fragmentation of adsorbed SiH3CH3 into CH3 and SiH3 adspecies on Si-terminated t-WSi2(112)
functional: r²SCAN+rVV10//rev-vdW-DF2
remark: not checked against measurements
reaction energy (each species adsorbed separately): -1.36 eV

O vacancy near the interface of monoclinic-phase HfO2(001) on an amorphous SiO2 layer, 3.5 Å from interface 2 on the m-HfO2 side, 3-fold Hf-coordinated site
functional: HSE06 hybrid DFT
remark: one site in one model
net spin moment (charge state -2): 0.00 μB
shortest distance across the vacancy, Hf-Hf (charge state -2): 3.06 Å

wurtzite-structure Al0.83Sc0.17N with 8.33% of its cation sites occupied by Y, cell relaxed to zero stress, single Al36Sc8Y4N48 SQS, all units switched together via the layered hexagonal phase
functional: r2SCAN meta-GGA
remark: the same calculation in r2SCAN+rVV10 missed its lab check; real films switch at far lower fields
intrinsic coercive field from the path's steepest slope (forward): 21.1 MV/cm
intrinsic coercive field from the path's steepest slope (backward): 20.9 MV/cm

monoclinic Ga2O3, point defect Ga_i, charge +2, spin 1/2, about Cs symmetry, nucleus: O with 4 Ga at 1.90 to 2.12 Å, 1.9 Å from the atom with the most spin, mean of 2 alike
functional: HSE06 hybrid DFT
remark: this charge is never the stable one
isotropic ¹⁷O hyperfine coupling a: -76.2 MHz
axial ¹⁷O hyperfine coupling b (A∥ = a + 2b): -9.93 MHz
quadrupole coupling eQVzz/h of ¹⁷O: 1.83 MHz
field-gradient asymmetry η: 0.51
net spin on the atom (in its Voronoi cell): 0.066 electrons
net s spin on the atom (in its PAW sphere): 0.008 electrons

amorphous multicomponent oxide with In, Ga and Zn cations in a mole ratio of 2:1:2, In atom (bonded to 6 O; 2.38 Å from the defect) at interstitial H (charge -1; as a hydroxyl; nearest metals Ga at 2.3 Å, In at 2.4 Å, Zn at 2.7 Å, In at 2.7 Å and Zn at 2.8 Å)
functional: HSE06 on r²SCAN geometries
remark: such values missed their lab check, which had only other elements; a learned potential made the glass; it may ionize in a larger cell; metals trap two of the electrons, and in HSE06 such forms are almost never as stable as charge +1
quadrupole coupling C_Q of ¹¹⁵In: 246 MHz

OH-terminated α-cristobalite SiO2(101) with 4.9 single Si-OH groups per nm², gain peak (mostly the umbrella of CH3 bonded to Si) in the infrared difference spectrum (after less before, reacting groups only, field normal to the surface, 20 cm-1 line width) of the step O-H* + SiMe3Cl → O-SiMe2Cl* + CH4, in-plane cell area of 1.6 nm²
functional: r²SCAN+rVV10
remark: such values missed their lab check in r2SCAN+rVV10; the product may have lower forms
harmonic wavenumber: 1282 cm-1

gas-phase ion-pair formation e⁻ + ZnCl(hmds) → ZnCl⁻ + hmds⁺ (rearranged) + e⁻, hmds: bis(trimethylsilyl)amido
functional: PBE0-D3(BJ)//ωB97X-D3(BJ)
remark: not checked against measurements
thermochemical threshold energy at 0 K: 7.35 eV

clean RuAl(110), C atom (in CO; bonded to O, and to Ru of the surface) of reacted Co(CO)3(NO) (split into C2CoNO3 (on Al and Ru) and CO (on Ru)), adsorbate coverage of 1.00 per nm²
functional: r²SCAN ΔSCF on r²SCAN+rVV10 geometries
remark: its lab check passed, but had no case like this; other products may be lower
core-level C 1s binding energy (from the Fermi level, calibrated to one measured line): 285.62 eV